[revPBE] CsCl-type LiAg (space group Pm-3m): average DOS within approximately ±0.4 eV of the Fermi level = 0.268 states/eV per atom